Simulation summary

r2SCAN+rVV10 predicts that Cd<sub>3</sub>Hg<sub>2</sub>S<sub>4</sub>Se [I-4m2, No. 119] has a formation energy of -0.55 eV per atom. r2SCAN+rVV10 gives Ag<sub>8</sub>In<sub>7</sub>RhSe<sub>8</sub>Te<sub>8</sub> [C2, No. 5] a shear modulus of 12 GPa and a Young's modulus of 34 GPa. r2SCAN gives a NbNi<sub>2</sub>ScSn<sub>2</sub>(11-20) slab [R3m, No. 160] (ISPIN = 1) a surface energy of 1.95 J/m². r2SCANh predicts that AgGaTe2 [I-42d] has a calculated least direct gap of 1.29 eV, a calculated band gap with spin-orbit coupling of 1.09 eV, a density of 5.88 g/cm³ and an energy above competing phases of -48 meV/atom. In experiments on it, the band gap is 1.32 eV (chalcopyrite, direct), the band gap is 1.32 eV (chalcopyrite, 298 K, direct) and the density is 6.05 g/cm³ (chalcopyrite, X-ray). RPBE gives a HfN<sub>3</sub>Ti<sub>2</sub>(103) slab [Immm, No. 71] an adsorption energy of O by RPBE of -0.892 eV. r2SCAN+rVV10 predicts that the (20-1) surface of Ag2HgSnSe2S2 [C2] (remark: perhaps lowered by a distortion) has a surface energy of 0.43 J/m². r2SCAN gives Tb2Zr2O7 [Fd-3m] (remark: 4f moments left out) a net magnetic moment of 0.00 μB per atom. r2SCAN+rVV10 predicts that an AuReTa<sub>6</sub>(110) slab [Pm-3, No. 200] has a work function of 4.24 eV.